First-principles data

Ti<sub>3</sub>SiC<sub>2</sub> (No. 194) was studied in vdW-DF3-opt2, where its magnetic moment equals 0.00 μB/atom.
Within rVV10, cesium gadolinium mercury selenide (CsGdHgSe<sub>3</sub>) (No. 63) (remark: in its own antiferromagnetic order) is found to have a magnetic moment of 0.00 μB/atom.
Cr<sub>2</sub>GeC MAX phase was studied in BEEF-vdW (remark: in its own antiferromagnetic order), where its magnetic moment equals 0.00 μB/atom.
Within r2SCAN0, CeCoIn<sub>5</sub> intermetallic (No. 123) is found to have a magnetic moment of 0.15 μB/atom.